DFT results

Ni(CH3NC(CH3)NCH2) adsorbed on Ni/Si-terminated NiSi(010) (axes b < a < c) / r2SCAN+rVV10//rev-vdW-DF2 (remark: the same calculation in rev-vdW-DF2 missed its lab check) / formation energy (against Ni(s), CH4(g), NH3(g) and H2(g)) 2.20 eV
CH2OH on Rh(111) with 3.0 preadsorbed PF3 per nm², simulation cell of 1.01 nm² in the surface plane / RPBE//rev-vdW-DF2 (remark: the same calculation in rev-vdW-DF2 missed its lab check on clean surfaces) / formation energy (against CH4(g), H2O(g) and H2(g)) 1.75 eV / change in adsorption energy from the clean surface (positive if weaker) 0.00 eV
CoCl on Al/Co-terminated CoAl(110) with 14.3 preadsorbed Al atoms/nm², simulation cell of 0.91 nm² in the surface plane / optB88-vdW//rev-vdW-DF2 (remark: the same calculation in rev-vdW-DF2 missed its lab check on clean surfaces; the surface itself rearranges; an adsorbed state may be short-lived) / formation energy (against Co(s), HCl(g) and H2(g)) -1.45 eV
CH3C(CH)C(CH2)CH3 on the Al/Ru-terminated (110) surface of RuAl / r2SCAN+rVV10//rev-vdW-DF2 (remark: the same calculation in rev-vdW-DF2 missed its lab check; the slab's lower magnetic state isn't used) / formation energy (against CH4(g) and H2(g)) 4.54 eV
near-interfacial V_Si center in a Si3N4-on-Si(111) stack, Si region, 7.0 Å from interface no. 1, 4 Si in the site's first coordination shell, εF at the Si valence band top, atoms exchanged with elemental Si / HSE06 (remark: one site in one model; a nearby site is lower; a lower state of another sort isn't counted; not converged with the cell's size; not checked against measurements) / formation energy (charge -2) 6.02 eV
interstitial O in amorphous InGaZnO4, at a site where it rests at charge 0 as a peroxide ion, with O bonded to Ga at 1.95 Å, Ga at 2.16 Å, and O bonded to Zn at 1.99 Å, Ga at 2.03 Å, Fermi level at the conduction band minimum, against ½O2 / HISS (remark: a learned potential made the glass; not checked against measurements, and a related check on crystals missed; one site in one model; includes a lasting rearrangement of the glass) / formation energy (charge -2) -1.67 eV
interstitial B near the interface of amorphous Al2O3 on amorphous InGaZn4O7, 1.2 Å into the amorphous InGaZn4O7 from interface 1, bonded to 3 O at charge +3, bonded to 3 O at charge +1, Fermi level at the VBM of amorphous InGaZn4O7, against α-rhombohedral B / HISS (remark: one site in one model; not converged with the cell's size; its depth differs with its charge; not checked against measurements) / formation energy (charge +3) -10.94 eV / formation energy (charge +2) -5.30 eV
CHCHCHCC* on Al-terminated Ni2Al3(10-11) / rev-vdW-DF2 (remark: this method missed its lab check) / formation energy (against CH4(g) and H2(g)) 5.41 eV
atomic hydrogen adsorbed on the Si-terminated (111) surface of NiSi2 with 5.2 preadsorbed CH3 per nm², simulation cell of 1.15 nm² in the surface plane / optB88-vdW//rev-vdW-DF2 (remark: the same calculation in rev-vdW-DF2 missed its lab check on clean surfaces) / formation energy (against H2(g)) -0.27 eV / change in adsorption energy from the clean surface (positive if weaker) 0.03 eV
interstitial F near the interface of amorphous Al2O3 on amorphous InGaZnO4, 6.3 Å into the amorphous InGaZnO4 from interface 2, bonded to 2 In at charge +1, bonded to 2 In + 1 Zn at charge -1, Fermi level at the VBM of amorphous InGaZnO4, against F2 molecules / r2SCAN (remark: one site in one model; includes a wider rearrangement of the stack; the defect moves or rebonds away from this site; not converged with the cell's size; its depth differs with its charge; not checked against measurements) / formation energy (charge -1) -1.34 eV
CH3N(CH3)CH2CH2NCH3* on Al-terminated NiAl(100) / RPBE//rev-vdW-DF2 (remark: the same calculation in rev-vdW-DF2 missed its lab check) / formation energy (against CH4(g), NH3(g) and H2(g)) 5.30 eV
Al(C2H5)I adsorbate on Al/Cu-terminated η2-CuAl(001) slab (axes b < c < a) / RPBE//rev-vdW-DF2 (remark: the same calculation in rev-vdW-DF2 missed its lab check) / formation energy (against Al(s), CH4(g), HI(g) and H2(g)) 0.04 eV
interstitial hydrogen near the SiO2-on-Si0.75Ge0.25(110) interface, Si0.75Ge0.25 strained to Si, 4.3 Å into the amorphous SiO2 from interface 1, bonded to 1 Si at charge +1, bonded to 1 Si at charge -1, Fermi level at the VBM of Si0.75Ge0.25, against H2 molecules / r2SCAN (remark: one site in one model; not checked against measurements) / formation energy (charge 0) 2.26 eV
La on Si's site near the interface of Si4O5N2 on Si(001), 1.5 Å into the amorphous Si4O5N2 from interface 2, at a site bonded to 1 N + 3 O, Fermi level at the VBM of Si, against double hcp La and Si / HSE06 (remark: one site in one model; a hybrid's energy for a metal is a doubtful reference; not checked against measurements) / formation energy (charge +1) 0.87 eV / formation energy (charge 0) 0.59 eV / formation energy (charge -1) 1.06 eV
O vacancy filled by one H in amorphous In-Ga-Mg oxide, In:Ga:Mg atomic ratio 1:1:1, site-averaged, EF at the CBM, relative to ½O2 and ½H2 / HISS (remark: a learned potential made the glass; not checked against measurements; some of its traps are shallow in r2SCAN, and may ionise in a larger cell) / formation energy (charge -1) 4.20 eV
Pt(CO) adsorbed on the Pt(111) surface / optB88-vdW//rev-vdW-DF2 (remark: the same calculation in rev-vdW-DF2 missed its lab check) / formation energy (against Pt(s), CH4(g), H2O(g) and H2(g)) 1.59 eV
Si-site vacancy close to the SiO2/Si0.25Ge0.75(001) interface with relaxed Si0.25Ge0.75, 1.0 Å into the Si0.25Ge0.75 from interface 1, at a site bonded to 1 Ge + 1 O + 2 Si, Fermi level at the VBM of Si0.25Ge0.75, against Si / r2SCAN (remark: one site in one model; includes a wider rearrangement of the stack; not checked against measurements) / formation energy (charge -1) 2.50 eV
NH2NH on Ru(0001) with 9.8 preadsorbed CO per nm², simulation cell of 1.02 nm² in the surface plane / RPBE//rev-vdW-DF2 (remark: the same calculation in rev-vdW-DF2 missed its lab check on clean surfaces) / formation energy (against NH3(g) and H2(g)) 1.15 eV / change in adsorption energy from the clean surface (positive if weaker) 0.06 eV
atomic H coadsorbed with 3.6 preadsorbed PF3 per nm² on Mo(110), simulation cell of 1.12 nm² in the surface plane / r2SCAN+rVV10//rev-vdW-DF2 (remark: the same calculation in rev-vdW-DF2 missed its lab check on clean surfaces) / formation energy (against H2(g)) -0.81 eV / change in adsorption energy from the clean surface (positive if weaker) 0.00 eV
interstitial H near the interface of Al2O3 on cation-terminated In0.5Ga0.5As(001), 0.1 Å into the amorphous Al2O3 from interface 1, the upper cation-terminated (001) face of In0.5Ga0.5As against Al2O3, bonded to 1 O at charge +1, bonded to 1 O at charge -1, Fermi level at the VBM of In0.5Ga0.5As, against H2 molecules / r2SCAN (remark: one site in one model; not checked against measurements) / formation energy (charge +1) -0.38 eV
CH2OH adsorbed on Ir(100) / optB88-vdW//rev-vdW-DF2 (remark: the same calculation in rev-vdW-DF2 missed its lab check; some starts fell apart, so it may be short-lived) / formation energy (against CH4(g), H2O(g) and H2(g)) 0.56 eV
O-vacancy defect close to the Al2O3 (amorphous)/SnO(001) heterointerface, in a-Al2O3, 3.8 Å from interface 2, site bonded to 3 Al, EF at the SnO VBM, referenced to molecular O2 / HISS (remark: one site in one model; a nearby site is lower; a lower state of another sort isn't counted; not converged with the cell's size; a lower structure may be missing; not checked against measurements) / formation energy (charge +2) 8.02 eV
Ti(N(CH3)2)Cl adsorbed on Si/Ti-terminated Ti5Si3(0001) / optB88-vdW//rev-vdW-DF2 (remark: the same calculation in rev-vdW-DF2 missed its lab check; the program warned about an electronic state) / formation energy (against Ti(s), CH4(g), NH3(g), HCl(g) and H2(g)) -2.30 eV
oxygen interstitial close to the amorphous HfO2/amorphous InGa3Zn2O8 interface, 0.1 Å into the amorphous HfO2 from interface 2, bonded to 1 In + 2 O at charge +2, bonded to 2 Ga + 1 In + 1 Zn at charge -2, Fermi level at the VBM of amorphous InGa3Zn2O8, against O2 molecules / HSE06 (remark: one site in one model; the defect moves or rebonds away from this site; not checked against measurements) / formation energy (charge 0) 0.62 eV / formation energy (charge -1) 3.50 eV / formation energy (charge -2) 5.10 eV